Relaxed structures from a DFT study of these cases:
- a regular As-As bond with added 2 F near the interface of Al2O3 on As-terminated In0.5Ga0.5As(001)
- a regular As-As bond near the interface of Al2O3 on As-terminated In0.5Ga0.5As(001)

They can include metastable forms and reference structures, such as a clean host or a free molecule. Learned potentials proposed many of the starting structures, and made any amorphous part.

A periodic cell (Al58As56F2Ga24H4In24O81), relaxed in r2SCAN:
249
Lattice="11.849 0 0 0 11.7451 0 -0.5169 -0.4714 31.2563" pbc="T T T"
As 0.947 0.715 0.229
As 7.952 2.07 0.221
As 4.142 4.682 0.182
As 8.126 7.716 0.254
As 10.641 4.773 0.372
H 5.249 5.704 0.396
As 0.653 6.453 0.454
As 3.496 9.336 0.633
As 9.616 9.671 0.638
In 11.808 2.721 1.573
In 5.809 8.689 1.565
Ga 2.663 11.436 1.612
In 5.731 2.901 1.677
Ga 8.536 11.717 1.743
Ga 9.019 5.885 1.844
Ga 2.621 5.678 1.879
In 11.704 8.553 1.876
As 4.126 1.259 3.018
As 10.098 1.338 3.117
As 7.403 4.368 3.111
As 4.197 7.143 3.174
As 7.277 10.131 3.22
As 1.436 4.076 3.296
As 1.406 10.08 3.298
As 10.15 7.225 3.507
Ga 8.704 2.776 4.585
Ga 2.868 2.675 4.678
In 5.733 5.668 4.69
Ga 2.823 8.588 4.674
In 5.671 11.613 4.654
In 11.603 11.558 4.675
In 11.738 5.594 4.787
Ga 8.67 8.685 4.772
As 1.451 1.226 6.13
As 7.349 1.297 6.094
As 4.204 4.141 6.169
As 10.052 4.16 6.167
As 1.488 7.124 6.176
As 7.316 7.155 6.176
As 4.14 10.092 6.155
As 10.071 10.099 6.21
In 11.704 2.7 7.604
Ga 2.836 5.637 7.609
Ga 8.713 5.676 7.623
In 5.726 8.622 7.645
In 11.701 8.582 7.639
Ga 8.693 11.567 7.603
In 5.799 2.71 7.665
Ga 2.777 11.519 7.654
As 4.18 1.235 9.118
As 10.102 1.227 9.061
As 1.453 4.191 9.062
As 7.373 4.218 9.124
As 4.16 7.101 9.101
As 10.11 7.101 9.12
As 1.431 10.042 9.144
As 7.364 10.073 9.079
Ga 2.816 2.749 10.543
Ga 8.767 2.701 10.508
In -0.13 5.608 10.592
In 5.76 5.68 10.608
Ga 2.788 8.526 10.594
Ga 8.717 8.59 10.555
In 5.787 11.502 10.592
In 11.646 11.503 10.595
As 1.423 1.292 11.973
As 7.427 1.264 11.992
As 10.173 4.047 12.034
As 4.222 9.957 12.014
As 4.153 4.206 12.076
As 1.428 7.063 12.124
As 7.383 7.129 12.061
As 10.017 10.072 12.077
Ga 2.815 11.513 13.29
In 5.828 2.713 13.437
Ga 8.727 5.496 13.368
In 11.582 8.547 13.498
Ga 8.671 -0.175 13.599
In -0.09 2.645 13.645
Ga 2.847 5.653 13.648
In 5.855 8.624 13.629
As 4.229 1.145 14.74
As 1.427 10.095 14.72
As 7.388 4.166 14.942
As 10.081 6.837 14.915
As 4.29 7.078 15.126
As 7.459 10.081 15.129
As 10.206 1.166 15.195
As 1.515 4.096 15.177
Ga 2.938 8.863 16.193
Ga 3.015 2.459 16.372
Ga 8.777 2.798 16.443
As 8.214 7.611 16.37
In 5.632 11.449 16.405
In -0.181 5.575 16.563
In -0.004 11.281 16.566
In 6.06 5.713 16.705
As 1.206 7.664 17.517
As 7.318 1.337 17.749
H 8.409 0.287 17.772
As 2.137 0.575 17.808
As 4.605 3.503 17.906
As 3.745 10.421 17.957
As 9.929 4.439 18.229
Ga 9.686 8.259 18.207
F 5.491 8.051 18.253
As -0.134 9.446 18.526
F 8.404 9.609 18.724
H 1.967 7.228 18.757
Al 2.938 4.058 19.426
O 9.706 -0.227 19.694
O 1.32 4.725 19.74
Al -0.214 3.746 19.846
Al 6.14 8.098 19.791
O 0.045 1.962 19.925
Al 8.594 5.862 19.894
O 6.845 6.407 19.981
O 9.428 7.433 20.069
Al 1.633 1.089 20.154
Al 7.5 1.771 20.155
Al 8.319 10.585 20.235
O 6.634 9.666 20.288
O 4.535 0.518 20.365
Al 10.42 1.073 20.471
O 9.157 2.357 20.501
Al 4.527 2.187 20.558
O 2.683 2.585 20.636
O 3.739 5.251 20.551
O 6.188 2.889 20.664
Al 5.61 11.016 20.814
O 7.215 0.177 20.878
Al 2.011 5.906 21.03
Al 5.342 5.918 20.959
O 5.028 7.647 21.115
O 1.24 -0.066 21.366
O 2.446 7.569 21.419
O 8.643 5.005 21.49
O 11.1 3.884 21.563
Al 9.949 8.254 21.568
O 0.253 6.418 21.67
O 9.119 9.846 21.702
O -0.283 8.966 21.919
Al 9.301 3.386 21.965
Al 3.811 8.532 22.113
O 4.594 10.191 22.081
O 10.52 0.754 22.241
O 4.407 2.786 22.393
Al 6.159 3.389 22.418
O 6.18 5.212 22.372
Al 0.704 10.44 22.403
O 1.932 4.813 22.48
Al 0.993 7.851 22.466
O 7.782 2.619 22.631
Al 0.134 4.976 22.642
Al 2.693 3.244 22.665
Al 7.867 5.944 22.844
O 9.2 7.211 22.85
O 2.021 9.401 23.02
Al 9.713 10.853 23.07
Al 11.391 1.87 23.315
O 1.212 2.484 23.277
O 10.079 3.036 23.638
Al 4.744 11.069 23.628
O 5.865 0.823 23.699
O 4.012 7.771 23.762
O 11.392 10.761 23.791
O 8.469 0.044 23.923
Al 7.476 1.502 23.958
O 3.509 0.596 24.145
O 7.049 7.102 24.184
O 1.151 7.386 24.177
O 6.076 3.232 24.271
O 8.288 4.912 24.321
O 11.408 5.196 24.325
Al 4.623 2.026 24.411
O 9.031 9.463 24.407
O 6.105 10.09 24.363
Al 8.786 7.747 24.527
O 3.207 3.347 24.578
Al 2.555 8.605 24.64
Al 5.357 7.243 24.764
Al 9.914 4.32 24.868
O 3.739 10.03 24.886
Al 7.721 10.482 24.903
O -0.039 1.432 24.994
Al 6.654 4.692 25.073
Al 1.519 2.434 25.178
O 5.089 5.538 25.259
Al -0.159 -0.262 25.369
Al 0.776 6.088 25.359
Al 2.998 -0.239 25.696
O 7.884 1.686 25.757
Al 3.576 4.661 25.784
O 2.456 5.953 25.941
O 9.575 7.039 25.879
O 1.333 10.767 25.924
Al 5.325 9.906 25.994
O 4.93 2.029 26.238
O 0.979 3.744 26.208
O 2.429 1.357 26.294
O 5.328 8.144 26.303
O 9.831 3.486 26.418
O 2.236 8.481 26.384
O 10.297 0.062 26.458
Al 9.512 1.692 26.566
O 7.142 10.292 26.558
Al 6.554 2.366 26.728
O 6.825 4.132 26.712
O 0.267 6.725 26.947
O 4.424 11.176 26.88
Al 10.542 7.596 27.22
O 11.134 9.284 27.263
O 3.495 3.894 27.431
Al 1.123 9.595 27.371
Al 3.501 2.076 27.528
Al 2.134 7.008 27.505
Al 1.109 3.691 27.955
Al 5.204 7.654 28.033
Al 10.62 10.863 27.977
Al 7.699 10.043 28.228
O 9.375 1.951 28.339
Al 9.686 3.729 28.281
Al 6.755 4.877 28.312
O 3.836 6.561 28.25
O 8.407 8.482 28.336
O 6.895 2.048 28.395
O 6.587 6.612 28.401
O 0.461 11.169 28.366
O 1.846 2.171 28.621
O 11.349 4.143 28.636
Al 4.748 11.25 28.644
O 8.457 4.931 28.737
O 1.689 5.329 28.681
O 1.744 8.471 28.699
O 9.049 11.136 28.714
O 10.309 6.787 28.812
O 4.696 9.192 28.769
O 4.45 1.372 28.893
Al 3.624 4.917 28.963
O 6.547 11.192 28.982
Al 8.426 6.883 29.086
Al 7.992 0.827 29.182
O 5.426 4.126 29.183
O 2.97 11.063 29.179
Al -0.091 5.782 29.278
Al 1.552 0.494 29.351
Al 3.058 9.299 29.589
Al 5.675 2.387 29.684
H 9.524 9.407 30.465

A periodic cell (Al58As56F2Ga24H4In24O81, charge +2), relaxed in HSE06:
249
Lattice="11.849 0 0 0 11.7451 0 -0.5169 -0.4714 31.2563" pbc="T T T"
As 0.925 0.687 0.24
As 4.159 4.692 0.209
As 7.974 2.055 0.252
As 8.13 7.723 0.275
As 10.648 4.774 0.393
H 5.261 5.718 0.422
As 0.647 6.45 0.485
As 3.476 9.3 0.646
As 9.616 9.663 0.654
In 11.815 2.713 1.567
In 5.808 8.696 1.551
Ga 2.664 11.425 1.603
In 5.731 2.891 1.677
Ga 8.543 11.708 1.754
Ga 2.622 5.683 1.89
Ga 9.018 5.881 1.853
In 11.704 8.556 1.879
As 4.13 1.252 3.011
As 10.111 1.336 3.117
As 7.398 4.357 3.107
As 4.209 7.148 3.17
As 7.275 10.118 3.219
As 1.432 4.069 3.294
As 1.409 10.075 3.296
As 10.155 7.226 3.508
Ga 8.708 2.773 4.569
In 5.676 11.608 4.634
Ga 2.869 2.667 4.665
In 5.733 5.665 4.673
Ga 2.829 8.585 4.66
In 11.61 11.555 4.659
In 11.737 5.591 4.766
Ga 8.672 8.679 4.768
As 1.452 1.219 6.126
As 7.35 1.293 6.077
As 4.152 10.092 6.142
As 4.21 4.138 6.156
As 10.058 4.16 6.158
As 1.486 7.118 6.158
As 7.318 7.136 6.174
As 10.078 10.104 6.199
In 5.802 2.705 7.63
In 11.709 2.703 7.574
Ga 2.833 5.631 7.577
Ga 8.712 5.655 7.613
In 5.74 8.627 7.611
In 11.706 8.582 7.596
Ga 2.792 11.518 7.631
Ga 8.703 11.58 7.577
As 1.454 4.185 9.046
As 4.196 1.241 9.108
As 10.11 1.239 9.052
As 7.378 4.168 9.132
As 4.18 7.094 9.06
As 10.109 7.111 9.085
As 1.436 10.037 9.114
As 7.361 10.095 9.057
Ga 2.824 2.749 10.514
Ga 8.776 2.665 10.539
In -0.163 5.594 10.526
In 5.752 5.652 10.548
Ga 2.814 8.525 10.522
Ga 8.722 8.612 10.492
In -0.166 11.533 10.54
In 5.81 11.53 10.571
As 1.433 1.308 11.966
As 10.158 4.069 12.038
As 1.432 7.046 12.015
As 7.384 7.124 11.977
As 4.227 9.981 11.962
As 10.063 10.079 12.015
As 7.455 1.204 12.089
As 4.181 4.186 12.066
Ga 8.751 5.589 13.335
Ga 2.857 11.543 13.258
In -0.157 8.598 13.366
In 5.88 2.751 13.461
Ga 2.767 5.613 13.535
In 5.842 8.586 13.484
In -0.109 2.652 13.606
Ga 8.828 11.513 13.631
As 4.317 1.115 14.73
As 1.419 10.163 14.673
As 10.125 7.004 14.802
As 4.144 7.189 14.937
As 7.424 4.29 14.986
As 1.461 4.121 15.141
As 7.435 9.95 15.116
As 10.199 1.215 15.226
As 8.293 7.828 16.196
Ga 2.881 8.928 16.16
Ga 3.015 2.467 16.283
In 5.506 5.506 16.331
Ga 8.756 2.859 16.514
In -0.228 5.66 16.523
In 0.01 11.321 16.535
In 5.659 11.44 16.501
As 1.177 7.713 17.485
As 2.152 0.581 17.744
H 8.461 0.35 17.833
As 7.328 1.356 17.804
As 4.625 3.528 17.779
As 3.718 10.411 17.948
As 9.928 4.513 18.227
F 5.562 7.966 18.197
Ga 9.717 8.43 18.154
As -0.073 9.53 18.526
H 1.934 7.238 18.708
F 8.4 9.716 18.665
Al 2.986 4.024 19.405
O 9.73 -0.204 19.714
O 1.362 4.702 19.731
Al 6.144 8.072 19.762
O 0.031 1.99 19.886
Al -0.194 3.774 19.861
Al 8.611 5.902 19.942
O 6.853 6.38 19.941
O 9.41 7.496 20.024
Al 1.602 1.081 20.081
Al 7.459 1.775 20.243
Al 8.344 10.603 20.238
O 6.664 9.633 20.263
O 4.554 0.417 20.39
O 2.76 2.502 20.411
Al 10.416 1.111 20.49
O 9.131 2.384 20.505
O 3.766 5.218 20.527
O 6.064 2.816 20.72
Al 4.451 2.032 20.79
O 7.226 0.151 20.906
Al 5.357 5.902 20.941
Al 5.653 10.952 20.866
Al 2.04 5.874 21.03
O 5.037 7.63 21.086
O 1.216 -0.058 21.313
O 2.473 7.54 21.407
O 8.654 5.026 21.512
O 11.114 3.886 21.574
Al 9.945 8.271 21.559
O 0.278 6.4 21.654
O 9.135 9.864 21.699
O -0.269 8.955 21.877
Al 9.3 3.398 21.984
Al 3.827 8.506 22.123
O 4.639 10.148 22.124
O 10.522 0.809 22.255
O 6.176 5.198 22.358
Al 1.012 7.85 22.433
Al 0.707 10.441 22.367
O 4.309 2.773 22.472
Al 6.12 3.389 22.457
O 1.946 4.829 22.507
O 7.757 2.623 22.615
Al 0.136 4.986 22.663
O 9.184 7.228 22.836
Al 7.856 5.946 22.877
Al 2.698 3.346 22.96
O 2.037 9.402 22.978
Al 9.705 10.857 23.084
Al 11.385 1.899 23.35
O 1.209 2.526 23.375
O 5.856 0.841 23.685
O 10.071 3.071 23.653
Al 4.745 11.057 23.664
O 4.014 7.758 23.769
O 11.394 10.757 23.76
O 8.467 0.058 23.931
Al 7.469 1.511 23.969
O 3.522 0.585 24.196
O 7.043 7.111 24.177
O 1.148 7.416 24.151
O 6.059 3.233 24.287
O 8.27 4.915 24.347
O 11.417 5.21 24.347
O 9.025 9.481 24.394
O 6.112 10.123 24.405
Al 4.632 1.996 24.494
Al 8.783 7.765 24.522
Al 2.551 8.614 24.635
O 3.226 3.359 24.698
Al 5.356 7.241 24.783
Al 9.911 4.343 24.903
O 3.741 10.014 24.899
Al 7.731 10.502 24.933
O -0.066 1.397 25.008
Al 6.645 4.678 25.116
Al 1.465 2.38 25.291
O 5.087 5.54 25.294
Al -0.179 -0.304 25.367
Al 0.744 6.177 25.362
Al 3 -0.269 25.734
O 7.876 1.686 25.767
Al 3.576 4.686 25.879
O 9.582 7.057 25.863
O 1.324 10.743 25.912
O 2.402 5.928 25.956
Al 5.342 9.896 26.027
O 2.437 1.319 26.346
O 4.943 2.008 26.288
O 0.943 3.668 26.302
O 5.336 8.135 26.319
O 9.817 3.484 26.436
O 2.218 8.458 26.374
O 10.286 0.05 26.465
Al 9.508 1.688 26.582
O 7.161 10.272 26.58
O 6.811 4.117 26.748
Al 6.563 2.351 26.775
O 4.428 11.149 26.905
O 0.239 6.757 26.956
Al 10.497 7.613 27.251
O 11.124 9.291 27.271
Al 1.11 9.574 27.37
O 3.498 3.882 27.487
Al 2.106 6.997 27.524
Al 3.494 2.063 27.586
Al 1.095 3.669 28.029
Al 5.191 7.636 28.049
Al 10.631 10.869 27.991
O 3.823 6.536 28.244
Al 7.725 10.015 28.244
O 9.376 1.936 28.349
Al 9.678 3.716 28.31
Al 6.748 4.87 28.35
O 8.449 8.453 28.317
O 6.907 2.027 28.432
O 6.579 6.606 28.431
O 0.475 11.16 28.366
O 1.863 2.156 28.675
O 11.334 4.123 28.691
O 1.667 5.326 28.712
O 1.748 8.468 28.696
O 9.062 11.118 28.736
Al 4.759 11.227 28.67
O 8.45 4.922 28.759
O 10.304 6.769 28.831
O 4.694 9.17 28.787
O 4.466 1.349 28.925
Al 3.616 4.912 29.006
O 6.563 11.158 28.999
Al 8.428 6.869 29.111
Al 7.996 0.797 29.208
O 5.433 4.108 29.222
O 2.984 11.05 29.209
Al -0.111 5.766 29.318
Al 1.559 0.468 29.378
Al 3.055 9.286 29.601
Al 5.684 2.37 29.712
H 9.513 9.408 30.481

A periodic cell (Al58As56F2Ga24H4In24O81, charge +1, net moment 1 μB), relaxed in HSE06:
249
Lattice="11.849 0 0 0 11.7451 0 -0.5169 -0.4714 31.2563" pbc="T T T"
As 0.923 0.697 0.232
As 7.969 2.064 0.243
As 4.156 4.694 0.202
As 8.121 7.724 0.27
As 10.64 4.774 0.384
H 5.258 5.719 0.42
As 0.639 6.451 0.479
As 3.468 9.306 0.643
As 9.605 9.664 0.653
In 11.805 2.716 1.567
In 5.795 8.696 1.557
Ga 2.652 11.428 1.604
In 5.722 2.892 1.677
Ga 9.008 5.881 1.847
Ga 8.532 11.713 1.752
Ga 2.615 5.685 1.884
In 11.692 8.555 1.88
As 4.117 1.256 3.009
As 10.098 1.339 3.114
As 7.388 4.361 3.103
As 4.196 7.149 3.169
As 7.261 10.127 3.214
As 1.422 4.075 3.289
As 1.394 10.079 3.293
As 10.141 7.225 3.505
Ga 8.696 2.776 4.574
In 5.66 11.612 4.64
Ga 2.855 2.673 4.667
In 5.723 5.668 4.675
Ga 2.814 8.589 4.663
In 11.596 11.558 4.663
In 11.726 5.592 4.771
Ga 8.656 8.684 4.766
As 1.435 1.227 6.121
As 7.333 1.298 6.078
As 4.132 10.097 6.143
As 4.194 4.145 6.153
As 10.043 4.164 6.157
As 1.47 7.124 6.159
As 7.298 7.15 6.169
As 10.061 10.105 6.195
In 5.785 2.715 7.637
In 11.691 2.704 7.583
Ga 2.82 5.639 7.585
Ga 8.698 5.671 7.61
In 5.715 8.628 7.622
In 11.687 8.586 7.607
Ga 2.768 11.524 7.637
Ga 8.682 11.577 7.582
As 10.091 1.236 9.046
As 1.435 4.195 9.043
As 4.172 1.249 9.1
As 7.356 4.201 9.115
As 4.149 7.107 9.074
As 10.096 7.113 9.092
As 1.408 10.048 9.118
As 7.345 10.088 9.058
Ga 8.754 2.691 10.51
Ga 2.802 2.757 10.518
In -0.162 5.61 10.547
Ga 2.773 8.536 10.549
Ga 8.704 8.606 10.515
In 5.741 5.678 10.566
In 5.783 11.529 10.563
In 11.641 11.52 10.563
As 7.424 1.243 12.022
As 1.401 1.31 11.954
As 10.153 4.064 12.018
As 7.366 7.134 12.009
As 4.203 9.988 11.96
As 10.014 10.083 12.044
As 4.152 4.208 12.054
As 1.396 7.07 12.066
Ga 8.725 5.542 13.336
Ga 2.812 11.539 13.253
In 5.832 2.735 13.425
In 11.589 8.569 13.44
In 5.837 8.643 13.521
In -0.123 2.655 13.615
Ga 2.782 5.64 13.57
Ga 8.703 11.537 13.617
As 4.246 1.15 14.71
As 1.4 10.131 14.671
As 7.41 4.204 14.939
As 10.067 6.9 14.879
As 4.198 7.17 14.976
As 1.469 4.12 15.136
As 7.408 10.017 15.121
As 10.184 1.193 15.199
Ga 2.899 8.916 16.151
Ga 3.031 2.521 16.3
As 8.246 7.655 16.336
In 5.784 5.668 16.425
In 5.625 11.466 16.409
Ga 8.767 2.827 16.489
In -0.205 5.62 16.537
In 0.003 11.314 16.526
As 1.189 7.698 17.478
As 2.147 0.602 17.737
H 8.407 0.312 17.795
As 7.301 1.35 17.77
As 4.655 3.61 17.769
As 3.724 10.441 17.92
As 9.945 4.472 18.237
F 5.517 7.973 18.235
Ga 9.715 8.305 18.189
As -0.104 9.496 18.495
H 1.944 7.24 18.71
F 8.432 9.65 18.702
Al 3.004 4.034 19.395
O 9.722 -0.203 19.706
O 1.375 4.702 19.742
Al 6.156 8.068 19.775
O 0.046 1.976 19.905
Al -0.177 3.76 19.86
Al 8.624 5.875 19.926
O 6.866 6.377 19.956
Al 1.625 1.076 20.084
O 9.439 7.455 20.064
Al 7.473 1.759 20.192
Al 8.35 10.589 20.23
O 6.665 9.632 20.268
O 4.554 0.43 20.393
O 2.766 2.517 20.432
Al 10.421 1.103 20.482
O 9.134 2.371 20.511
O 3.777 5.216 20.548
O 6.104 2.815 20.718
Al 4.476 2.058 20.75
Al 5.653 10.959 20.848
O 7.231 0.149 20.891
Al 5.371 5.896 20.948
Al 2.053 5.871 21.034
O 5.056 7.624 21.108
O 1.238 -0.061 21.324
O 2.484 7.539 21.414
O 8.665 5.014 21.513
O 11.128 3.874 21.579
Al 9.958 8.261 21.574
O 0.289 6.398 21.663
O 9.145 9.857 21.701
O -0.258 8.953 21.888
Al 9.309 3.388 21.982
Al 3.84 8.505 22.123
O 4.643 10.152 22.117
O 10.532 0.793 22.251
O 6.193 5.192 22.368
Al 1.023 7.847 22.436
Al 0.719 10.438 22.368
O 4.339 2.769 22.462
Al 6.144 3.38 22.454
O 1.957 4.828 22.515
O 7.778 2.627 22.643
Al 0.148 4.98 22.661
Al 2.715 3.333 22.92
Al 7.874 5.936 22.871
O 9.196 7.219 22.851
O 2.046 9.401 22.985
Al 9.72 10.861 23.073
Al 11.404 1.893 23.332
O 1.228 2.516 23.356
O 5.873 0.835 23.699
O 10.09 3.06 23.653
Al 4.756 11.058 23.655
O 4.022 7.761 23.774
O 11.403 10.753 23.763
O 8.481 0.05 23.934
Al 7.486 1.503 23.973
O 3.533 0.586 24.19
O 7.051 7.096 24.19
O 1.157 7.416 24.157
O 6.064 3.236 24.291
O 8.288 4.912 24.348
O 11.427 5.207 24.347
O 9.033 9.47 24.401
O 6.119 10.111 24.397
Al 4.644 2 24.481
Al 8.789 7.755 24.53
Al 2.56 8.616 24.634
O 3.232 3.356 24.679
Al 5.363 7.241 24.784
Al 9.925 4.332 24.896
O 3.751 10.018 24.898
Al 7.739 10.491 24.924
O -0.045 1.398 24.995
Al 6.654 4.688 25.103
Al 1.485 2.385 25.27
O 5.09 5.541 25.292
Al -0.165 -0.297 25.361
Al 0.755 6.17 25.36
Al 3.011 -0.264 25.726
O 7.888 1.686 25.769
Al 3.581 4.681 25.863
O 9.588 7.055 25.875
O 1.335 10.747 25.913
O 2.413 5.929 25.956
Al 5.348 9.898 26.02
O 2.446 1.323 26.339
O 4.948 2.012 26.283
O 0.959 3.67 26.289
O 5.342 8.139 26.32
O 9.83 3.483 26.436
O 2.229 8.462 26.375
O 10.306 0.059 26.466
Al 9.518 1.69 26.583
O 7.166 10.277 26.574
O 6.82 4.126 26.738
Al 6.57 2.361 26.761
O 4.436 11.152 26.902
O 0.251 6.756 26.956
Al 10.511 7.614 27.25
O 11.134 9.293 27.272
Al 1.121 9.578 27.368
O 3.504 3.886 27.478
Al 2.118 7 27.52
Al 3.504 2.066 27.575
Al 1.107 3.673 28.016
Al 5.199 7.642 28.049
Al 10.642 10.873 27.989
O 3.832 6.542 28.246
Al 7.73 10.024 28.239
Al 9.687 3.72 28.307
Al 6.757 4.874 28.34
O 8.449 8.462 28.323
O 9.384 1.941 28.351
O 6.914 2.035 28.421
O 6.587 6.609 28.425
O 0.486 11.162 28.365
O 1.871 2.159 28.668
O 11.346 4.128 28.681
O 1.677 5.329 28.707
O 1.757 8.472 28.694
O 9.069 11.125 28.728
Al 4.766 11.233 28.666
O 8.458 4.927 28.751
O 10.311 6.775 28.83
O 4.702 9.175 28.789
O 4.473 1.355 28.919
Al 3.625 4.914 28.999
O 6.569 11.166 28.993
Al 8.433 6.874 29.108
Al 8.003 0.806 29.202
O 5.44 4.115 29.214
O 2.992 11.057 29.209
Al -0.102 5.771 29.31
Al 1.567 0.474 29.375
Al 3.061 9.291 29.601
Al 5.693 2.376 29.704
H 9.503 9.41 30.48
